Computed values

According to DD-RSH-CAM, Mo at an interstitial site in alpha-quartz GeO₂ (remark: a lower state may be missing; the carriers may be the host's own; a charge may not be stable; this method missed its lab check) has a most positive stable charge state of 6 e. According to r²SCAN+rVV10 with HSE06 band edges, Ti incorporated on the Mo sublattice in 2H-MoS₂ (remark: this method missed its lab check) has a most positive stable charge state of 0.00 e and a lowest stable charge state q of -2 e.